Computed values

niobium disilicide (P6222), Ca replacing Si (CaSi) / RPBE on r²SCAN geometries (remark: not checked against measurements) / solution energy of Ca relative to bulk Ca and bulk Si 3.39 eV
Cu diffusion along the Σ5 (001) twist grain boundary in fcc Al / RPBE (remark: the same calculation in r2SCAN missed its lab check) / barrier to copper migration by an interstitial or interstitialcy mechanism along [310] 0.52 eV
a-In-Zn-O (cation ratio In:Zn = 5:1), O atom (bonded to 3 In at 2.09 to 2.13 Å) (the lower in coupling of 2 such), quenched sample no. 6, free of defects / LAK on r²SCAN geometries (remark: such values missed their lab check; a learned potential made the glass) / ¹⁷O quadrupole coupling constant (C_Q) 3.27 MHz
Ge4SeS3 (P-1), Ga on Ge's site, an ordered alloy, on the 2i site with 3 S neighbours at a mean 2.44 Å / r²SCAN+rVV10 with HSE06 band edges (remark: such peaks were too low in GaN; this method missed its lab check on levels) / photoluminescence peak energy for radiative recombination of a conduction-band electron with the defect in charge state 0 0.78 eV
a-In-Zn-O (cation ratio In:Zn = 2:1), nearest metal to an H on metal at an O vacancy holding one H (charge -1; with two electrons trapped on metals) / HSE06 ΔSCF on r²SCAN geometries (remark: not checked against measurements; a learned potential made the glass; without the cell's charged background, about 0.2 eV higher per unit of positive charge; most sites may ionize in a larger cell; some sites aren't minima in HSE06; some sites include a lasting rearrangement of the glass; most sites are probably less stable than at charge +1) / In 3d BE shift vs. the defect-free film's In mean (average of 12 In sites) 0.01 eV / minimum In 3d core-level shift (CLS) across 12 In sites, referenced to the mean In binding energy in the defect-free film -0.27 eV / highest indium 3d binding-energy shift among the 12 sites occupied by indium, with that element's mean in the defect-free film taken as zero 0.38 eV / mean In 3d binding-energy shift of the 7 sites coordinated by 4 O and 1 H, referenced to the mean for In in the defect-free film 0.06 eV / mean In 3d binding-energy shift of the 4 sites coordinated by 5 O and 1 H, referenced to the mean for In in the defect-free film -0.03 eV / Zn 2p BE shift vs. the defect-free film's Zn mean (average of 8 Zn sites) 0.22 eV
Ni(CO)4 on the Ni-terminated (100) surface of δ-Ni2Si (axes b < a < c) bearing 2.9 N(CH3)2 species per nm², surface cell area 1.05 nm² / RPBE//rev-vdW-DF2 (remark: the same calculation in rev-vdW-DF2 missed its lab check on clean surfaces; the layer rearranges into a higher form than its reference, and a lower one may exist; an adsorbed state may be short-lived; it may split as it lands) / Ead (negative = bound) 0.16 eV / adsorption energy relative to that on the clean surface (positive = destabilized) 1.15 eV
reaction AlCl* → Al* + Cl* on Al-terminated D023-ZrAl3(110) / optB88-vdW//rev-vdW-DF2 (remark: the same calculation in rev-vdW-DF2 missed its lab check) / forward barrier Ea,fwd, referenced to the adsorbed reactant 0.27 eV / apparent activation energy relative to the gas-phase reactant -1.50 eV
amorphous InGaZnO4 (cooled at 270 K/ps), O atom (bonded to 1 Ga and 2 Zn; to 2 Ga and 2 Zn without the defect; 3.58 Å from the defect) at interstitial H (charge +1; as a hydroxyl; nearest metals Ga at 2.4 Å, Zn at 2.5 Å, Ga at 3.2 Å, Ga at 3.3 Å and In at 3.4 Å) / DFT-r2SCAN (remark: not checked against measurements; a learned potential made the glass; without the cell's charged background, about 0.2 eV higher per unit of positive charge; with the core hole its sign may differ) / initial-state chemical shift of the O 1s binding energy from its mean in the defect-free film -0.02 eV / O 1s BE shift (initial state only, same atom, defective minus pristine) -0.47 eV
hafnium diboride (P6/mmm), added Ta atom, kick-out configuration on an B site / DFT-r2SCAN / μ(Ta) 0 Bohr magnetons / V_rel 33.4 Å^3 / d_min(Ta-B) 2.00 angstrom / d_min(Ta-Hf) 2.51 angstrom
initially bare amorphous HfO2 surface modified by 15.1 added HF per nm², recoil ejection of HfF3 from the surface, center-of-mass impulse on HfF3 along the outward normal, with its Hf atom 1.54 Å below the highest atom and 3 Hf-F bonds to the substrate, cell area 1.19 nm², T = 0 K / DFT-r2SCAN (remark: a learned potential made the glass) / mean hafnium-fluorine bond length to the surface before the kick 2.07 angstrom / average intra-group Hf-F bond length before the kick 1.94 angstrom / net Bader charge on the group before the kick 0.64 e / Bader effective charge of the struck hafnium atom before momentum transfer 2.79 e / mean Bader charge on the bonded F neighbors before the kick -0.75 e
a-In-Ga-O (cation ratio In:Ga = 1:5), metal atom (of those within 4 Å) whose 1s level changes most at interstitial H (charge +1) / LAK ΔSCF on r²SCAN geometries (remark: not checked against measurements; a learned potential made the glass; without the cell's charged background, about 0.2 eV higher per unit of positive charge; some sites include a lasting rearrangement of the glass) / Ga 2p BE shift vs. the defect-free film's Ga mean (average of 24 Ga sites) 0.17 eV / minimum Ga 2p core-level shift (CLS) across 24 Ga sites, referenced to the mean Ga binding energy in the defect-free film -0.29 eV / highest gallium 2p binding-energy shift among the 24 sites occupied by gallium, with that element's mean in the defect-free film taken as zero 0.92 eV / Ga 2p XPS binding-energy shift from the element's average in the defect-free film (mean over the 16 sites 4-fold coordinated by O) 0.17 eV / Ga 2p XPS binding-energy shift from the element's average in the defect-free film (mean over the 6 sites 5-fold coordinated by O) 0.18 eV / In 3d BE shift vs. the defect-free film's In mean (average of 8 In sites) -0.05 eV
amorphous In-Zn oxide (In:Zn = 1:2), O atom (bonded to 1 In and 4 Zn; to 1 In and 3 Zn without the defect; 2.97 Å from the defect) at interstitial H (charge -1; as a hydroxyl; nearest metals Zn at 2.4 Å, In at 2.5 Å, Zn at 2.6 Å, In at 2.7 Å and Zn at 2.7 Å) / LAK on r²SCAN geometries (remark: such values missed their lab check; a learned potential made the glass; it may ionize in a larger cell; metals trap two of the electrons, and in HSE06 such forms are almost never as stable as charge +1) / ¹⁷O quadrupole coupling constant (C_Q) -2.67 MHz